Calculated properties

crystal & system & method & remark & result \\
\hline
Si(001)-(2×1):Cl with rebonded SB steps & reaction SiCl2(g) + Cl* → SiCl3* (insertion in a surface bond) at a surface Si atom that is rebonded to a step, 4.73 nm² slab cell & r2SCAN+rVV10 & - & transition-state interatomic distance of the Si–Si bond made in the reaction 2.63 Å; transition-state interatomic distance of the Si–Cl bond made in the reaction 2.35 Å; d(Si–Cl) at the TS (bond cleaved) 2.33 Å; lower bound on the imaginary vibrational wavenumber of the transition state 151 cm-1 \\
clean Si(001)-(2×1) with a subsurface Ge atom under the reaction site & reaction SiH2Cl2(g) → SiHCl2* + H* (dissociative adsorption) at the two atoms of one dimer (bare Si and bare Si), 2.36 nm² slab cell & r2SCAN+rVV10 & - & transition-state interatomic distance of the Si–Si bond made in the reaction 2.86 Å; transition-state interatomic distance of the H–Si bond made in the reaction 1.66 Å; d(Si–H) at the TS (bond cleaved) 1.62 Å; lower bound on the imaginary vibrational wavenumber of the transition state 83 cm-1 \\
clean Si(001)-(2×1) with a subsurface P atom under the reaction site & reaction SiH2Cl2(g) → SiHCl2* + H* (dissociative adsorption) at the two atoms of one dimer (bare Si and bare Si), 2.36 nm² slab cell & r2SCAN+rVV10 & - & transition-state interatomic distance of the Si–Si bond made in the reaction 2.88 Å; transition-state interatomic distance of the H–Si bond made in the reaction 1.66 Å; d(Si–H) at the TS (bond cleaved) 1.64 Å; lower bound on the imaginary vibrational wavenumber of the transition state 99 cm-1 \\
bare TiN(100) & reaction Si2Cl6 → SiCl3* + SiCl3*, 1.16 nm² cell & r2SCAN+rVV10 & - & Si-Si separation in the transition state, bond broken in the reaction 3.73 Å; lower bound on the magnitude of the imaginary vibrational frequency at the transition state 59 cm-1 \\
H-covered 4H-SiC(11-20) & reaction SiCl2(g) + H* → SiHCl2* (insertion in a surface bond) at a surface Si atom, 1.07 nm² cell & r2SCAN+rVV10 & - & transition-state interatomic distance of the Si–Si bond made in the reaction 2.43 Å; transition-state interatomic distance of the Si–H bond made in the reaction 1.63 Å; d(Si–H) at the TS (bond cleaved) 1.85 Å; lower bound on the imaginary vibrational wavenumber of the transition state 308 cm-1 \\
otherwise H-terminated Si(001)-(2×1) & reaction SiHCl3(g) → SiHCl2* + Cl* (dissociative adsorption; SiHCl2 goes to the Si atom and Cl to the Sb atom) at the two atoms of one dimer (bare Si and bare Sb), 2.36 nm² slab cell & r2SCAN+rVV10 & other bonds change too; the surface rearranged as it relaxed & transition-state interatomic distance of the Si–Si bond made in the reaction 2.35 Å; transition-state interatomic distance of the Cl–Sb bond made in the reaction 3.24 Å; d(Si–Cl) at the TS (bond cleaved) 2.42 Å; lower bound on the imaginary vibrational wavenumber of the transition state 207 cm-1 \\
clean Si(001)-2×1, with one Sn atom just under the site & reaction SiH3CH3(g) → SiH2CH3* + H* (dissociative adsorption) at the two atoms of one dimer (bare Si and bare Si), 2.36 nm² cell & r2SCAN+rVV10 & - & transition-state interatomic distance of the Si–Si bond made in the reaction 2.79 Å; transition-state interatomic distance of the H–Si bond made in the reaction 1.58 Å; d(Si–H) at the TS (bond cleaved) 1.76 Å; lower bound on the imaginary vibrational wavenumber of the transition state 160 cm-1 \\
H-passivated Si0.75Ge0.25(001)-2×1, except at the reaction site & reaction Si2H6(g) → SiH3* + SiH3* (dissociative adsorption) at the two atoms of one dimer (bare Si and bare Si), 2.41 nm² slab cell & r2SCAN+rVV10 & one random arrangement of the alloy & Si-Si distance at the transition state (a bond that the reaction forms, shorter of two) 2.83 Å; Si-Si distance at the transition state (a bond that the reaction forms, longer of two) 3.30 Å; transition-state interatomic distance of the Si–Si bond broken in the reaction 2.45 Å; lower bound on the imaginary vibrational wavenumber of the transition state 125 cm-1 \\
hydrogen-covered Si(001)-(2×1) surface, apart from the reaction site, with one gallium atom in the nearest equivalent top-layer site that has no bond to the reaction site & reaction SiH2Cl2(g) → SiH2Cl* + Cl* (dissociative adsorption) at the two atoms of one dimer (bare Si and bare Si), no Ga–H bond, A = 2.36 nm² & r2SCAN+rVV10 & - & transition-state interatomic distance of the Si–Si bond made in the reaction 3.08 Å; transition-state interatomic distance of the Cl–Si bond made in the reaction 2.44 Å; d(Si–Cl) at the TS (bond cleaved) 2.15 Å; lower bound on the imaginary vibrational wavenumber of the transition state 41 cm-1 \\
clean Si(001)-(2×1) with one As substituted at the closest like top-layer site that is not bonded to the reaction site & reaction SiH2Cl2(g) → SiHCl2* + H* (dissociative adsorption) at the two atoms of one dimer (bare Si and bare Si), 2.36 nm² slab cell & r2SCAN+rVV10 & - & transition-state interatomic distance of the Si–Si bond made in the reaction 2.89 Å; transition-state interatomic distance of the H–Si bond made in the reaction 1.66 Å; d(Si–H) at the TS (bond cleaved) 1.62 Å; lower bound on the imaginary vibrational wavenumber of the transition state 93 cm-1 \\